When Pd_5 cluster on the clean m-HfO2(-111) surface (non-reacted adsorption configuration) is calculated with r2SCAN+rVV10 (remark: this method missed its lab check), the energy of the heaped or upright form less the flat-lying form is -0.85 eV. When a 4-atom Al cluster on monolayer MoS2 (unreacted with the surface) is calculated with rev-vdW-DF2 (remark: the same calculation in r2SCAN+rVV10 missed its lab check), the energy of the heaped or upright form less the flat-lying form is 0.63 eV. When a 2-atom Mo cluster on TiN(111), with a full layer of O in the places of the next N (unreacted with the surface) is calculated with RPBE (remark: the same calculation in r2SCAN+rVV10 missed its lab check; an idealized termination), the energy of the heaped or upright form less the flat-lying form is 0.30 eV. When 5-atom Au nanocluster on adsorbate-free beta-Si3N4(0001) (non-reacted adsorption configuration) is calculated with PBEsol (remark: the same calculation in r2SCAN+rVV10 missed its lab check; the surface is metastable, as it has a lower form; the flat form isn't level), the energy of the heaped or upright form less the flat-lying form is -0.02 eV. We ran r2SCAN+rVV10 on Pt3 cluster adsorbed on clean GaN(10-10) (non-reacted adsorption configuration) (remark: this method missed its lab check) and found that its energy of the heaped or upright form less the flat-lying form is 0.75 eV. We ran HSE06+D3(BJ)//r2SCAN+rVV10 on a 2-atom Cu cluster on bare Ge(100), with buckled dimers (p(2×2)) (unreacted with the surface) (remark: the same calculation in r2SCAN+rVV10 missed its lab check; an atom lies within the surface) and found that its energy of the heaped or upright form less the flat-lying form is 0.40 eV. We ran r2SCAN+rVV10 on tungsten cluster (n = 2) on a monolayer MoTe2 support (non-reacted adsorption configuration) (remark: this method missed its lab check; rests on an intact structure that is metastable against reacting with the surface) and found that its energy of the heaped or upright form less the flat-lying form is 0.12 eV. When the Ta_2 cluster on α-Al2O3(0001) hydroxylated with 15.3 bridging OH per nm² (non-reacted adsorption configuration) is calculated with r2SCAN+rVV10 (remark: this method missed its lab check; rests on an intact structure that is metastable against reacting with the surface), the energy of the heaped or upright form less the flat-lying form is 0.13 eV.